{"formula": "Si-I", "case": "(Au_Si–Cr_i) defect complex, net spin 2 μB at charge +1 and 3 μB at charge 0", "xc": "r2SCAN", "remark": "may be a broken-symmetry spin state; such barriers missed their lab check, and real ones can be far lower", "Eb (Marcus), electron capture, q = +1 [eV]": 1.41, "non-radiative hole-capture barrier by Marcus theory, starting from charge state 0 [eV]": 0.01}
{"formula": "4H-SiC", "sg": "P63mc, no. 186", "case": "(B_C–Mg_Si) defect complex, on the hexagonal site of Si and the quasi-cubic site of C, net spin 1 μB at charge 0 and 0 μB at charge -1", "xc": "HSE06", "remark": "one charge is never the lowest (negative U); such barriers missed their lab check, and real ones can be far lower", "non-radiative hole-capture barrier by Marcus theory, starting from charge state -1 [eV]": 0.08}
{"formula": "monoclinic ZrO2", "sg": "P21/c, no. 14", "case": "C_i, net spin 0 μB at charge 0 and 1 μB at charge -1, in a metastable form at charge 0", "xc": "HSE06", "remark": "one charge is never the lowest (negative U); the host also self-traps holes; such barriers missed their lab check, and real ones can be far lower", "non-radiative hole-capture barrier by Marcus theory, starting from charge state -1 [eV]": 0.85}
{"formula": "α-quartz SiO2", "case": "(Sn_Si–H_i) defect complex, net spin 1 μB at charge 0 and 0 μB at charge -1", "xc": "DD-r²SCAN", "remark": "it has rearranged away from the named sites; the carrier changes its orbital on the way; such barriers missed their lab check, and real ones can be far lower", "Eb (Marcus), electron capture, q = 0 [eV]": 0.96}